Computed values

| compound | space group | method | cell volume per atom [Å³ per atom] |
|---|---|---|---|
| Hf2Si2PI | P4mm, no. 99 | PBE | 20.0 |